DFT results

Crystal  Symmetry  Case  Functional  Remark  Result
hexagonal WC  P-6m2, No. 187  WC-type structure, in compression along [2-1-10], other stresses relaxed  DFT-r2SCAN  -  transverse strain (along [0001], at 12% compressive strain) 1.8 %; transverse strain (along [0001], at 14% compressive strain) 2.3 %; transverse strain (along [0001], at 16% compressive strain) 2.8 %; transverse strain (along [0001], at 18% compressive strain) 3.7 %; transverse strain (along [0001], at 20% compressive strain) 5.6 %
cubic AlAs  F-43m, No. 216  in compression along [111], other stresses relaxed  DFT-r2SCAN  -  transverse strain (along [1-10], at 12% compressive strain) 2.9 %; transverse strain (along [1-10], at 14% compressive strain) 3.4 %; transverse strain (along [1-10], at 16% compressive strain) 4.0 %; transverse strain (along [1-10], at 18% compressive strain) 4.6 %
Mo  Im-3m  ordered alloy with Re on 1 of 16 Mo sites, neutral Mo15Re cell of symmetry Pm-3m, in tension along [100], other stresses relaxed  DFT-r2SCAN  -  transverse strain (perpendicular to the load and to [010], at 1% tensile strain) -0.3 %; transverse strain (perpendicular to the load and to [010], at 2.5% tensile strain) -0.6 %; transverse strain (perpendicular to the load and to [010], at 5% tensile strain) -1.2 %; transverse strain (perpendicular to the load and to [010], at 7.5% tensile strain) -1.8 %; transverse strain (perpendicular to the load and to [010], at 10% tensile strain) -2.5 %; transverse strain (perpendicular to the load and to [010], at 12.5% tensile strain) -3.3 %
cubic NaCl  Fm-3m, No. 225  in tension along [100], other stresses relaxed  DFT-r2SCAN  -  transverse strain (along [010], at 1% tensile strain) -0.2 %; transverse strain (along [010], at 2.5% tensile strain) -0.4 %; transverse strain (along [010], at 5% tensile strain) -0.7 %; transverse strain (along [010], at 7.5% tensile strain) -1.0 %; transverse strain (along [010], at 8.1% tensile strain) -1.1 %; transverse strain (along [010], at 8.8% tensile strain) -1.1 %
cubic ZrN  Fm-3m, No. 225  in compression along [110], other stresses relaxed  DFT-r2SCAN  -  transverse strain (along [001], at 12% compressive strain) 0.7 %; transverse strain (along [001], at 14% compressive strain) 0.8 %; transverse strain (along [001], at 16% compressive strain) 0.5 %; transverse strain (along [001], at 18% compressive strain) 0.2 %; transverse strain (along [001], at 20% compressive strain) -0.2 %
Ni2Al3  P-3m1  D513 structure, in tension along [0001], other stresses relaxed  DFT-r2SCAN  -  transverse strain (perpendicular to the load and to [2-1-10], at 1% tensile strain) -0.2 %; transverse strain (perpendicular to the load and to [2-1-10], at 2.5% tensile strain) -0.5 %; transverse strain (perpendicular to the load and to [2-1-10], at 5% tensile strain) -1.0 %; transverse strain (perpendicular to the load and to [2-1-10], at 7.5% tensile strain) -1.4 %; transverse strain (perpendicular to the load and to [2-1-10], at 10% tensile strain) -1.9 %; transverse strain (perpendicular to the load and to [2-1-10], at 12.5% tensile strain) -2.4 %
TiN  Fm-3m, No. 225  ordered alloy formed by replacing 1 out of every 8 N atoms with B, neutral Ti8N7B cell of symmetry Fm-3m, in tension along [100], other stresses relaxed  DFT-r2SCAN  -  transverse strain (perpendicular to the load and to [010], at 1% tensile strain) -0.2 %; transverse strain (perpendicular to the load and to [010], at 2.5% tensile strain) -0.4 %; transverse strain (perpendicular to the load and to [010], at 5% tensile strain) -0.8 %; transverse strain (perpendicular to the load and to [010], at 7.5% tensile strain) -1.2 %; transverse strain (perpendicular to the load and to [010], at 10% tensile strain) -1.5 %; transverse strain (perpendicular to the load and to [010], at 12.5% tensile strain) -1.8 %
W  Im-3m  ordered alloy with Ca on 1 of 16 W sites, neutral W15Ca cell of symmetry Pm-3m, in tension along [100], other stresses relaxed  DFT-r2SCAN  -  transverse strain (along [010], at 15% tensile strain) -4.3 %; transverse strain (along [010], at 17.5% tensile strain) -5.1 %
hexagonal CdSe  P63mc, No. 186  wurtzite structure, in tension along [2-1-10], other stresses relaxed  DFT-r2SCAN  -  transverse strain (along [0001], at 23.1% tensile strain) -7.6 %
cubic VN  Fm-3m, No. 225  in tension along [100], other stresses relaxed  DFT-r2SCAN  in r2SCAN the structure is unstable, or nearly so, even before it's strained; run without spin, though a magnetic state lies lower at the highest stress  transverse strain (along [010], at 1% tensile strain) -0.2 %; transverse strain (along [010], at 2.5% tensile strain) -0.5 %; transverse strain (along [010], at 5% tensile strain) -0.9 %; transverse strain (along [010], at 7.5% tensile strain) -1.4 %; transverse strain (along [010], at 10% tensile strain) -1.8 %; transverse strain (along [010], at 12.5% tensile strain) -2.1 %
Ti2N  P42/mnm  anti-rutile-type structure, in tension along [100], other stresses relaxed  DFT-r2SCAN  -  transverse strain (along [010], at 30% tensile strain) -6.9 %; transverse strain (along [010], at 32.5% tensile strain) -7.1 %; transverse strain (along [010], at 35% tensile strain) -7.4 %; transverse strain (along [010], at 37.5% tensile strain) -7.9 %
rhombohedral Sb2Te3  R-3m, No. 166  tetradymite structure, in tension along [10-10], other stresses relaxed  r2SCAN+rVV10  past the first instability in r2SCAN+rVV10  transverse strain (perpendicular to the load and to [-12-10], at 7.5% tensile strain) -3.9 %; transverse strain (perpendicular to the load and to [-12-10], at 10% tensile strain) -5.6 %; transverse strain (perpendicular to the load and to [-12-10], at 11.2% tensile strain) -6.4 %; transverse strain (perpendicular to the load and to [-12-10], at 12.5% tensile strain) -7.3 %; transverse strain (perpendicular to the load and to [-12-10], at 15% tensile strain) -9.0 %; transverse strain (perpendicular to the load and to [-12-10], at 17.5% tensile strain) -10.7 %